First-principles data

Q: What does rev-vdW-DF2//r²SCAN+rVV10 give for the etch step (*O)Si(OH)3 + H2O(g) → *OH + Si(OH)4(g) (H2O breaking the last Si-O back bond, with a neighbouring group of the surface as the proton's relay; once the site has reacted with 2 H2O) on a-SiO2 with 4.1 surface OH sites per nm² (Si center with Si-O distances of 1.61, 1.61, 1.63 and 1.65 Å before reaction, 1.63 Å bond cleaved, 1.45 nm² simulation cell) (remark: r2SCAN+rVV10 missed its lab check on barriers; one patch of a glass that a learned potential made; one site of one small amorphous model; the surface is metastable, as it has a lower form)?
A: The forward barrier from the adsorbed state is 1.33 eV, the ETS (relative to separated reactants) is 0.66 eV, the energy barrier for the back reaction from the adsorbed product complex is 0.92 eV and the ΔE_overall (maximum of later-state minus earlier-state energy, incl. desorption) is 1.44 eV.

Q: What does HSE06-D3(BJ)//r²SCAN+rVV10 give for the etch step (*Si)2(*SiH)SiH + HF(g) + HF(g) → (*Si)2(*SiH)SiF + HF(g) + H2(g) (HF replacing H, with a second HF as the proton's relay) on (2×1)-reconstructed Si(100) carrying one H on every dimer atom (1.18 nm² slab cell) (remark: r2SCAN+rVV10 missed its lab check on barriers)?
A: The activation energy Ea, referenced to the adsorbed state is 1.33 eV, the ETS relative to the separated reactants is 0.86 eV and the energy barrier of the back reaction from the adsorbed products is 2.09 eV.